DFT results

With PBEsol+U, we obtain for a TiMnO4(0 0 1) slab (P2/c, #13) (thickness t = 7.3 Å) (remark: not the ground state; doubtful: it includes the strain energy of another functional's geometry) an E_surf of 1.6 J m-2.
With r2SCAN+rVV10, we obtain for a Ca2PtO4(1 0 0) slab (Pbam, #55) (thickness t = 11.4 Å) an E_surf of 2.2 J m-2.
Calculations on a Cu2Al(0 0 1) slab (I4_1/amd, #141) (thickness t = 22.2 Å) with hybrid DFT (HSE06) (remark: doubtful: it includes the strain energy of another functional's geometry) yield an E_surf of 1.5 J m-2.
Calculations on the (100) surface of TiNb4Ge3 (I4/mcm) (10.1 Å film) with PET-OMAD-S (machine-learned potential) yield an E_surf of 2.4 J m-2.
Calculations on an ordered Ta0.1Nb0.9(1 0 1) slab (P4/mmm, #123) (thickness t = 12.8 Å) with MACE-MPA-0 (machine-learned potential) yield an E_surf of 2.3 J m-2.
With PET-MAD-S 1.6 (machine-learned potential), we obtain for the (11-20) surface of AgCu6 (R-3) (10.2 Å film) an E_surf of 1.6 J m-2.
Calculations on a Pd5Al6(0 1 0) slab (C2/m, #12) (thickness t = 12.6 Å) with DFT (r2SCAN) yield an E_surf of 1.4 J m-2.
Calculations on a RuP3(0 0 1) slab (P-1, #2) (thickness t = 3.6 Å) with SOGGA (remark: doubtful: it includes the strain energy of another functional's geometry) yield an E_surf of 1.6 J m-2.
Calculations on an ordered In0.5Al0.5As(11-20) slab (P3m1, #156) (thickness t = 16.6 Å) with rVV10 (remark: doubtful: it includes the strain energy of another functional's geometry) yield an E_surf of 0.6 J m-2.
Calculations on a RhNiCu4(1 1 0) slab (P4/mmm, #123) (thickness t = 5.4 Å) with DFT (r2SCAN) (remark: doubtful) yield an E_surf of 2.0 J m-2.
Calculations on a RuIr3(1 1 0) slab (P4/mmm, #123) (thickness t = 3.8 Å) with mBEEF (remark: doubtful: it includes the strain energy of another functional's geometry) yield an E_surf of 3.2 J m-2.
Calculations on a SrBe2PAs(1 0 0) slab (I4mm, #107) (thickness t = 5.6 Å) with DFT (r2SCAN) (remark: doubtful: the cells may differ in a second way, such as a distortion that only some of them made, so their differences needn't come from the stated change) yield an E_surf of 1.1 J m-2.
Calculations on an ordered Sr2.5Ca0.5Zn2(1 1 0) slab (P4/mmm, #123) (thickness t = 5.4 Å) with DFT (LDA) yield an E_surf of 0.8 J m-2.
Calculations on an Ag3CuIn3(0001) slab (P6_3/mmc, #194) (thickness t = 11.2 Å) with HSEsol (remark: doubtful: it includes the strain energy of another functional's geometry) yield an E_surf of 0.9 J m-2.
Calculations on the (110) surface of TlInF3 (C2/m) (16.7 Å film) with r2SCAN+SOC (remark: doubtful: it includes the strain energy of another functional's geometry) yield an E_surf of 0.2 J m-2.
With r2SCAN+D4, we obtain for an ordered Mg0.2Cd0.4Hg0.4Te(11-20) slab (R3m, #160) (thickness t = 6.9 Å) (remark: doubtful: it includes the strain energy of another functional's geometry) an E_surf of 0.3 J m-2.